{"formula": "pristine Ru(0001)", "case": "band of the C-C stretch of CH bonded to two C and Ru (mixed with the bend of CH bonded to two C and Ru; the 3rd highest in wavenumber of 3 such; one mode per cell) at the reacting site before the step C5H5* → C5H4* + H* (earlier: Cp is adsorbed alone), simulation cell of 1.0 nm²", "xc": "rev-vdW-DF2", "remark": "such values missed their lab check in r2SCAN+rVV10", "harm. freq. [cm-1]": 919}
{"formula": "NH2/NH-terminated β-Si3N4(0001) (6.0 NH2 nm⁻², 6.0 NH nm⁻²)", "case": "band of the C-C stretch of CH3 bonded to C (mixed with the skeletal bend at C bonded to three C and Hf; one mode per cell) at the reacting site after the step N-H* + Hf(MeCp)2Me(OMe) → N-Hf(MeCp)2(OMe)* + CH4, simulation cell of 1.5 nm²", "xc": "rev-vdW-DF2", "remark": "such values missed their lab check in r2SCAN+rVV10; the product may have lower forms", "harm. freq. [cm-1]": 626}
{"formula": "hydroxylated bixbyite Y2O3(111), with 3.1 bridging OH per nm²", "case": "band of the antisymmetric Mo-O stretch of O bonded to Mo and Y (2 modes per cell) at the reacting site after the step O-H* + MoO2Cl2 → O-MoO2Cl* + HCl, 1.9 nm² cell", "xc": "DFT (PBEsol)", "remark": "such values missed their lab check in r2SCAN+rVV10; the product may have lower forms", "harmonic freq. (intensity-weighted avg.) [cm-1]": 898}
{"formula": "amorphous InGaZnO4 with 6.9 OH per nm²", "case": "band of the O-H stretch of weakly hydrogen-bonded OH bonded to Ga (one mode per cell) at the reacting site before the step O-GaMe2* + H2O → O-GaMe(OH)* + CH4 (earlier: GaMe3 binds at O-H and loses Me as CH4), 1.2 nm² cell", "xc": "r²SCAN+rVV10", "remark": "such values missed their lab check in r2SCAN+rVV10; one small patch, and a learned potential made the glass", "harm. freq. [cm-1]": 3696, "harmonic vibrational frequency upon H-to-D isotopic substitution [cm-1]": 2691}
{"formula": "pristine Cu(111)", "case": "band of the antisymmetric deformation of CH3 bonded to N (the higher in wavenumber of 2 such; 2 modes per cell) at the reacting site after the step SiMe3(NMe2) → SiMe3* + NMe2*, simulation cell of 0.9 nm²", "xc": "DFT (PBEsol)", "remark": "such values missed their lab check in r2SCAN+rVV10; the product may have lower forms", "harmonic freq. (intensity-weighted avg.) [cm-1]": 1418}
{"formula": "(101)-oriented alpha-cristobalite SiO2 with 4.9 Q3 Si-OH surface sites per nm²", "case": "loss peak (mostly the O-H stretch of OH bonded to Hf; the lower in wavenumber of 2 such) in the infrared difference spectrum (after less before, reacting groups only, field normal to the surface, 20 cm-1 line width) of the step Hf-O-H* + InMe3 → Hf-O-InMe2* + CH4 (earlier: HfCl4 binds at O-H and loses Cl as HCl, then H2O replaces the grafted group's Cl with OH, releasing HCl (three times)), simulation cell of 1.6 nm²", "xc": "r²SCAN+rVV10", "remark": "such values missed their lab check in r2SCAN+rVV10; the product may have lower forms", "harm. freq. [cm-1]": 3807}
{"formula": "cubic gallium monophosphide", "case": "complex formed by a vacant P site and N incorporated on the P sublattice, charge +3, Cs symmetry, local vibrational mode: the highest of 3, mainly a stretch of Ga-N", "xc": "RPBE at r²SCAN's lattice", "harmonic mode frequency ω (64-site supercell, Brillouin zone sampled at one point) [cm-1]": 556}
{"formula": "(NH2 + H)/GaN(10-10) at full coverage (one NH2 atop each surface Ga, one H atop each surface N)", "case": "band of the rock of NH2 bonded to Ga (4 modes per cell) at the reacting site before the step N-H* + HfCl4 → N-HfCl3* + HCl, simulation cell of 1.0 nm²", "xc": "DFT (PBEsol)", "harmonic freq. (intensity-weighted avg.) [cm-1]": 840}
{"formula": "4H-carborundum", "case": "complex formed by a N interstitial and Ti incorporated on the Si sublattice, 4H polytype, charge +2, Cs symmetry, local vibrational mode: the only one, mainly a stretch of C-N", "xc": "RPBE at r²SCAN's lattice", "harm. freq. [cm-1]": 1508}
{"formula": "pristine Ir(111)", "case": "band of the skeletal bend at CH bonded to two C, Ir and Pt (mixed with the skeletal bend at CH bonded to two C and Pt; the lower in wavenumber of 2 such; one mode per cell) at the reacting site after the step Pt(MeCp)Me3 → C9H15Pt* + H* (Pt(MeCp)Me3 dissociates at a C-H bond of the ring's methyl), simulation cell of 1.0 nm²", "xc": "rev-vdW-DF2", "remark": "such values missed their lab check in r2SCAN+rVV10; the product may have lower forms", "harm. freq. [cm-1]": 464}
{"formula": "Si(001)-(2×1):H surface (termination intact outside the sites involved)", "case": "band of the Ge-H stretch of GeH bonded to three Si (one mode per cell) at the reacting site after the step H2O(g) → OH* + H* (at the two atoms of one dimer (bare Si and bare Ge)), simulation cell of 2.4 nm²", "xc": "r²SCAN+rVV10", "remark": "the product may have lower forms", "harm. freq. [cm-1]": 2079, "Morse-corrected vibrational frequency [cm-1]": 1999, "harmonic vibrational frequency upon H-to-D isotopic substitution [cm-1]": 1480}
{"formula": "hydroxylated α-Al2O3(0001), with 15.3 bridging OH per nm²", "case": "band of the bend of OH bonded to two Al (the 2nd highest in wavenumber of 3 such; 2 modes per cell) at the reacting site before the step O-H* + SiPh(OMe)3 → O-SiPh(OMe)2* + MeOH, 1.4 nm² cell", "xc": "r²SCAN+rVV10", "remark": "such values missed their lab check in r2SCAN+rVV10; less sure, as it couples to atoms that were held", "harmonic freq. (intensity-weighted avg.) [cm-1]": 807, "harmonic vibrational frequency upon H-to-D isotopic substitution [cm-1]": 637}